Computed values

DFT-r2SCAN gives In4SbTe3 (I4/mmm) a cell volume per atom of 29.6 Å3/atom.
BEEF-vdW gives a slab cut parallel to the (001) plane of NiAu2 (about 13 Å thick, with Ag for the outermost Au) a DOS near EF (about ±0.2 eV) of 0.761 states/eV per atom, a near-EF spin polarization of -32.60 % and a largest single-site spin moment (m_max) of 0.254 μ_B.
TM predicts that Ca8Bi5S (I-4) has a DOS near EF (about ±0.4 eV) of 0.422 states/eV per atom.
SG4 predicts that the 2H delafossite AgAlO2 (10-10) surface (7.5 Å film) (remark: doubtful: it includes the strain energy of another functional's geometry) has a surface formation energy of 0.99 J m⁻².
DFT-r2SCAN gives CeNiZn (P-62m) a DOS near EF (about ±0.4 eV) of 1.758 states/eV per atom.
TM gives Ca3Ni7SiGe (R3m) a cell volume per atom of 14.6 Å3/atom.
DFT-PBEsol predicts that ordered In0.8Al0.2Sb (I-4m2) has a bulk modulus K of 44 GPa.
HSEsol predicts that TiV5Mn4 (P4/mmm) has a DOS near EF (about ±0.2 eV) of 0.360 states/eV per atom.
DFT-HSE06 predicts that LiMnPO5 (P-1) has a lattice parameter along the a axis of 5.087 angstrom, a b-axis length of 5.188 angstrom and a length of lattice vector c of 6.806 angstrom.
HSEsol gives FeIr7 (I4/mmm) a DOS near EF (about ±0.4 eV) of 0.582 states/eV per atom and a largest single-site spin moment (m_max) of 3.717 μ_B.
WC gives Ba4LaO5 (I4) a DOS near EF (about ±0.2 eV) of 0.197 states/eV per atom.
DFT-HSE06 gives CsAcSSe (R3m) a theoretical lowest direct band-gap energy E_dir of 3.710 eV.
DFT (LDA) gives Ta8Rh (I4/mmm) a DOS near EF (about ±0.2 eV) of 0.866 states/eV per atom.
DFT-r2SCAN predicts that MgAlScCd (I4/mmm) has a heat of formation of -0.21 eV/atom.
DFT-PBEsol gives the ordered W0.75Mo0.25C (100) surface (Imm2) (5.8 Å film) a DOS near EF (about ±0.2 eV) of 0.576 states/eV per atom.
DFT-HSE06 predicts that the (001) surface of NbCuTe2 (P21/m) (13.8 Å film) has a theoretical E_gap of 0.00 eV.